Compound  Case  Theory  Remark  Result
gaseous Ru(EtCp)(dmpd)  name: (2,4-dimethylpentadienyl)(ethylcyclopentadienyl)ruthenium (DER)  binary-encounter-Bethe (BEB) theory on G0W0 levels//ωB97X-D3(BJ)  not checked against measurements  Maxwellian electron-impact ionization rate coefficient at Te = 2 eV 2.6e-15 m³/s; Maxwellian electron-impact ionization rate coefficient at Te = 3 eV 1.5e-14 m³/s; Maxwellian electron-impact ionization rate coefficient at Te = 5 eV 7.8e-14 m³/s; Maxwellian electron-impact ionization rate coefficient at Te = 10 eV 3.5e-13 m³/s
gaseous InH3(NH3)  name: amminetrihydridoindium  binary-encounter-Bethe (BEB) theory on G0W0 levels//ωB97X-D3(BJ)  not checked against measurements  Maxwellian electron-impact ionization rate coefficient at Te = 2 eV 3.8e-16 m³/s; Maxwellian electron-impact ionization rate coefficient at Te = 3 eV 2.7e-15 m³/s; Maxwellian electron-impact ionization rate coefficient at Te = 5 eV 1.5e-14 m³/s; Maxwellian electron-impact ionization rate coefficient at Te = 10 eV 7.1e-14 m³/s
gaseous Mg(NEt2)(OH)  name: (diethylamido)(hydroxo)magnesium  binary-encounter-Bethe (BEB) theory on G0W0 levels//ωB97X-D3(BJ)  not checked against measurements  Maxwellian electron-impact ionization rate coefficient at Te = 2 eV 7.8e-16 m³/s; Maxwellian electron-impact ionization rate coefficient at Te = 3 eV 5e-15 m³/s; Maxwellian electron-impact ionization rate coefficient at Te = 5 eV 2.9e-14 m³/s; Maxwellian electron-impact ionization rate coefficient at Te = 10 eV 1.4e-13 m³/s
gaseous Fe(C4H6)(CO)2  name: (butadiene)dicarbonyliron  binary-encounter-Bethe (BEB) theory on G0W0 levels//ωB97X-D3(BJ)  not checked against measurements; a ground state's spin is unsure  Maxwellian electron-impact ionization rate coefficient at Te = 2 eV 8.6e-16 m³/s; Maxwellian electron-impact ionization rate coefficient at Te = 3 eV 5.2e-15 m³/s; Maxwellian electron-impact ionization rate coefficient at Te = 5 eV 2.8e-14 m³/s; Maxwellian electron-impact ionization rate coefficient at Te = 10 eV 1.4e-13 m³/s
gaseous WCl5(OEt)  name: pentachloro(ethoxo)tungsten  binary-encounter-Bethe (BEB) theory on Hartree-Fock orbitals with an ωB97M-V threshold  not checked against measurements  Maxwellian electron-impact ionization rate coefficient at Te = 2 eV 3.6e-16 m³/s
gaseous TaCl4(SMe)  name: tetrachloro(methanethiolato)tantalum  binary-encounter-Bethe (BEB) theory on G0W0 levels//ωB97X-D3(BJ)  not checked against measurements  Maxwellian electron-impact ionization rate coefficient at Te = 2 eV 5.5e-16 m³/s; Maxwellian electron-impact ionization rate coefficient at Te = 3 eV 5.1e-15 m³/s; Maxwellian electron-impact ionization rate coefficient at Te = 5 eV 3.5e-14 m³/s; Maxwellian electron-impact ionization rate coefficient at Te = 10 eV 1.8e-13 m³/s